Simulation summary

OH-terminated α-cristobalite SiO2(101) (4.9 single silanols/nm²), etch step (*CH2)(*O)2SiF + H(g) → (*O)2SiHF + *CH2• (H• breaking the Si-C back bond, from the Si side; CH2 in place of one of the site's O neighbours), 1.63 nm² surface cell; HSE06-D3(BJ)//r2SCAN+rVV10 (remark: not checked against measurements); adsorption energy of the unreacted molecule (negative = exothermic): -0.03 eV; reaction energy referenced to the separated reactants: 0.50 eV
gas-phase protolysis Si(CH3)3(N(CH3)2) + HCl → SiCl(CH3)2(N(CH3)2) + CH4; ωB97X-D3(BJ); Si-Cl distance (new bond, first product): 2.09 angstrom; first-product Mayer bond order for the newly created Si–Cl bond: 1.10; Si Hirshfeld charge (first product): 0.40 e; newly formed H–C bond distance in product 2: 1.10 angstrom; second-product Mayer bond order for the newly created H–C bond: 1.00
cubic Al3Li in Pm-3m, no. 221, Li interstitial (Li_{i}); r2SCAN (remark: this method missed its lab check on diffusion in compounds); Em: 0.25 eV; activation enthalpy of diffusion, ΔHf + ΔHm, at stoichiometry and 300 °C: 2.36 eV
bare W(110), reaction EtOH → C2H5O* + H* (by C-H scission; EtOH = ethanol), 1.13 nm² cell; r2SCAN+rVV10; Bader charge on the reacting W atom in the transition state: 0.25 e; Bader charge on the reacting C atom in the transition state: -0.23 e; Bader charge on the reacting H atom in the transition state: -0.16 e